At the DFT (PBE) level, orthorhombic PdNiGeSi(100) surface (space group Pmn2$_1$, orthorhombic) (film thickness 5.2 Å) shows a vacuum work function of 4.5 eV.

According to DFT (PBE), orthorhombic PtNiSi$_2$(100) surface (space group Pmn2$_1$, orthorhombic) (film thickness 7.0 Å) has a vacuum work function of 4.8 eV.